1. zinc-blende MnTe, under biaxial strain of -1.5% in the (111) plane: GGA-PBEsol magnetic moment 2.4 μB per atom